| Compound | Case | Method | Remark | Result |
|---|---|---|---|---|
| solid Al2(C4H10NO)2(Me)4 (C4H10NO has SMILES CNCCC[O-]) | molecular solid, P21/c, 2 f.u. per primitive cell | r²SCAN+rVV10//rev-vdW-DF2 | the same calculation in rev-vdW-DF2 missed its lab check on differences between like compounds; melting and decomposition are ignored | log10 of the vapor pressure in Pa (25 °C) -5.6; log10 of the vapor pressure in Pa (100 °C) -1.1; log10 of the vapor pressure in Pa (150 °C) 1.0; log10 of the vapor pressure in Pa (200 °C) 2.6; sublimation temperature at a vapor pressure of 1 Torr 456 K |
| solid-phase SiH4 | molecular crystal, space group P212121, 4 formula units per primitive cell, hypothetical packing copied from the Ge analogue | PBE0-D4//rev-vdW-DF2 | the same calculation in rev-vdW-DF2 missed its lab check on differences between like compounds; melting and decomposition are ignored; the crystal has an imaginary mode | log10 of the vapor pressure in Pa (-175 °C) 1.5; log10 of the vapor pressure in Pa (-125 °C) 4.8; log10 of the vapor pressure in Pa (25 °C) 8.0; sublimation temperature at a vapor pressure of 1 Torr 105 K |
| solid Ti2(C4H10Se2)Cl8 (C4H10Se2 has SMILES CC[Se][Se]CC) | molecular crystal, space group P3121, 3 formula units per primitive cell | r²SCAN+rVV10//rev-vdW-DF2 | the same calculation in rev-vdW-DF2 missed its lab check on differences between like compounds; melting and decomposition are ignored | log10 of the vapor pressure in Pa (25 °C) -7.0; log10 of the vapor pressure in Pa (175 °C) 0.8; log10 of the vapor pressure in Pa (225 °C) 2.3; log10 of the vapor pressure in Pa (275 °C) 3.6; sublimation temperature at a vapor pressure of 1 Torr 491 K |
| solid C4H14N2Si2 (SMILES CN(C)N1[SiH2]CC[SiH2]1) | molecular solid, P21/c, 4 f.u. per primitive cell | r²SCAN+rVV10//rev-vdW-DF2 | the same calculation in rev-vdW-DF2 missed its lab check on differences between like compounds; melting and decomposition are ignored | log10 of the vapor pressure in Pa (-50 °C) -1.1; log10 of the vapor pressure in Pa (0 °C) 2.0; log10 of the vapor pressure in Pa (25 °C) 3.2; log10 of the vapor pressure in Pa (50 °C) 4.1; sublimation temperature at a vapor pressure of 1 Torr 275 K |
| solid Ta2(OiPr)8(OMe)2 | molecular crystal, SG P-1, 1 f.u./primitive cell | rev-vdW-DF2 | this method missed its lab check on differences between like compounds; melting and decomposition are ignored; this method overstates metal-organics' vapor pressures, on average over tenfold; a very soft mode may overstate the entropy and pressure; this functional's sublimation energies depend on the pseudopotentials | log10 of the vapor pressure in Pa (25 °C) -5.2; log10 of the vapor pressure in Pa (100 °C) 0.0; log10 of the vapor pressure in Pa (150 °C) 2.4; log10 of the vapor pressure in Pa (200 °C) 4.3; sublimation temperature at a vapor pressure of 1 Torr 417 K |
| solid Hf(C8H13O3)2(OiPr)2 (C8H13O3 has SMILES CC([O-])=CC(=O)OC(C)(C)C) | molecular solid, C2/c, 2 f.u. per primitive cell | r²SCAN-D4//rev-vdW-DF2 | the same calculation in rev-vdW-DF2 missed its lab check on differences between like compounds; melting and decomposition are ignored; this method overstates metal-organics' vapor pressures, on average over tenfold; a very soft mode may overstate the entropy and pressure | log10 of the vapor pressure in Pa (25 °C) -1.1; log10 of the vapor pressure in Pa (100 °C) 3.0; log10 of the vapor pressure in Pa (150 °C) 5.0; log10 of the vapor pressure in Pa (200 °C) 6.5; sublimation temperature at a vapor pressure of 1 Torr 354 K |
| solid Bi(Me)3 | molecular solid, P-1, 2 f.u. per primitive cell | rev-vdW-DF2 | this method missed its lab check on differences between like compounds; melting and decomposition are ignored; this method overstates metal-organics' vapor pressures, on average over tenfold; this functional's sublimation energies depend on the pseudopotentials | log10 of the vapor pressure in Pa (-125 °C) -2.2; log10 of the vapor pressure in Pa (-75 °C) 1.9; log10 of the vapor pressure in Pa (-25 °C) 4.3; log10 of the vapor pressure in Pa (25 °C) 5.8; sublimation temperature at a vapor pressure of 1 Torr 202 K |
| Cu4(C3H9O3P)4(O2CCF3)4(cr) (SMILES code COP(OC)OC for C3H9O3P) | P-1 molecular crystal, primitive cell of 2 formula units, disorder represented by an ordered model | r²SCAN-D4//rev-vdW-DF2 | the same calculation in rev-vdW-DF2 missed its lab check on differences between like compounds; melting and decomposition are ignored; this method overstates metal-organics' vapor pressures, on average over tenfold; a very soft mode may overstate the entropy and pressure | log10 of the vapor pressure in Pa (25 °C) -8.2; log10 of the vapor pressure in Pa (125 °C) -1.5; log10 of the vapor pressure in Pa (175 °C) 0.7; log10 of the vapor pressure in Pa (225 °C) 2.5; sublimation temperature at a vapor pressure of 1 Torr 487 K |